Task: estimate the r²SCAN result for an In atom (bonded to 6 O; 3.53 Å from the defect) at an O vacancy (charge +2; the missing O was bonded to 2 In, 1 Ga and 1 Zn; nearest metals Zn at 2.5 Å, In at 2.8 Å, Ga at 2.8 Å, In at 3.3 Å and In at 3.5 Å) in amorphous In-Ga-Zn oxide (In:Ga:Zn = 3:2:1) (remark: not checked against measurements; a learned potential made the glass; includes a lasting rearrangement of the glass; without the cell's charged background, about 0.2 eV higher per unit of positive charge; with the core hole its sign may differ).
Answer: initial-state In 1s binding energy relative to the average for indium in the defect-free film -0.29 eV and initial-state ΔBE(In 1s) vs. the same atom without the defect 0.03 eV

Q: What does HISS + one-dimensional multiphonon theory with HSE06 coupling give for a vacancy of Zn in InGaZnO4 (space group P2/m) (with its cations ordered, net spin 1 μB at charge -1 and 0 μB at charge -2) (remark: one charge is never the lowest (negative U); from an extrapolated curve; near or past the s-wave limit, so it only shows fast capture; such values missed their lab check badly, and real capture can be far faster)?
A: The hole-capture cross section of the -2 charge state at room temperature, direct multiphonon process is 3.1e-13 cm².

Q: What does scalar-relativistic Hartree-Fock give for an isolated neutral V–Cd atom pair (head-on approach along the lowest potential curve found, at the stated c.m. energy) (remark: not checked against measurements)?
A: The distance of closest approach at 1 eV is 2.536 Å, the distance of closest approach at 3 eV is 2.126 Å, the distance of closest approach at 10 eV is 1.741 Å, the distance of closest approach at 30 eV is 1.418 Å, the distance of closest approach at 100 eV is 1.091 Å and the distance of closest approach at 300 eV is 0.831 Å.

Q: What does RPBE//rev-vdW-DF2 give for ring-closed C(C(CH$_2$)(CH$_3$))CHCHC(CH$_2$)CHCH adsorbed on ruthenium (0001) (remark: the same calculation in rev-vdW-DF2 missed its lab check)?
A: The formation energy (reference species: CH$_4$(g), H$_2$(g)) is 10.66 eV.

Q: What does GGA-PBEsol give for Ga at the fcc Cu Σ5 (310)[001] symmetric tilt GB (solute coverage of one atom per 0.81 nm²) (remark: the same calculation in r2SCAN missed its lab check)?
A: The E$_{seg}$ at the most favorable segregation site, relative to a substitutional site in bulk Cu (negative if bound) is -0.21 eV.

Q: What does r2SCAN+rVV10 give for Co-substituted m-phase Hf$_{0.5}$Zr$_{0.5}$O$_2$ (P21/c) with a Co cation fraction of 3.12% and a compensating O-vacancy fraction of 1.56% (zero external stress, random alloy modelled by one Zr$_{16}$Hf$_{15}$CoO$_{63}$ SQS) (remark: not checked against measurements)?
A: The shortest lattice parameter of the pseudocubic cell is 5.116 Å, the pseudocubic lattice parameter b$_{pc}$, with a$_{pc}$ ≤ b$_{pc}$ ≤ c$_{pc}$ is 5.194 Å and the largest pseudocubic lattice parameter is 5.282 Å.

Q: What does DD-PBE0 give for one added water molecule (whole or as two hydroxyls) in amorphous In-Ga oxide (In:Ga = 1:1) (remark: a learned potential made the glass; not checked against measurements, and a related check on crystals missed)?
A: The standard deviation over sites beside voids of the energy as two hydroxyls less that as the whole molecule is 0.22 eV.

Q: What does RPBE give for interstitial C at the coincidence interface of B20 CoSi(001) with Ti(0001) (1.15 nm² of interface per solute atom, supercell with 6:15 surface cells, rotation angle 0°, in-plane strains in Ti of 3.4% and -0.5%) (remark: the same calculation in r2SCAN missed its lab check; an idealized interface, with no sites tried inside the Ti; the partner has distorted; the interface was relaxed in a higher electronic state; a lower, rearranged form isn't counted; the conductor would break within itself first)?
A: The Rice-Wang change in cleavage work per impurity atom (negative when embrittling), impurity left on the CoSi side of the cleaved interface is 2.45 eV.

Task: estimate the transition-state theory on RPBE//r2SCAN+rVV10 result for the ligand transfer F* + TiCl4 → Cl* + TiFCl3, which hands Cl to the added Al atom (originally bonded to 5 F) on α-AlF3(01-12) with one added AlF3 unit (1.92 nm² cell) (remark: r2SCAN+rVV10 missed its lab check on barriers; a higher saddle may lie on the way; a lower path may exist; the barrier may be largely the molecule's release from another site).
Answer: log10 of the pseudo-first-order rate constant in s⁻¹ per free site, from the gas at 1 Torr and 250 °C -6.3 and log10 of the pseudo-first-order rate constant in s⁻¹ per free site, from the gas at 1 Torr and 350 °C -5.1

Q: What does scalar-relativistic MP2 give for an isolated neutral Ir–Pb atom pair (head-on approach along the lowest potential curve found, at the stated c.m. energy) (remark: not checked against measurements)?
A: The distance of closest approach at 300 eV is 1.051 Å.

Task: estimate the optB88-vdW//rev-vdW-DF2 result for the reaction Ti(CH3CH(CH3)O)4* → Ti(CH3CH(CH3)O)3(CH3C(CH3)O)* + H* on Al-terminated γ-TiAl(110) (remark: this method puts whole depositions too far uphill).
Answer: ΔE of reaction with adsorbates at infinite separation 0.25 eV

Task: estimate the r2SCAN-D4//ωB97X-D3(BJ) result for the gas-phase dissociative ionization e⁻ + Si(nBu)Cl3 → Si(nBu)Cl2 + Cl⁺ + 2 e⁻ (remark: not checked against measurements).
Answer: thermochemical onset at 0 K 17.71 eV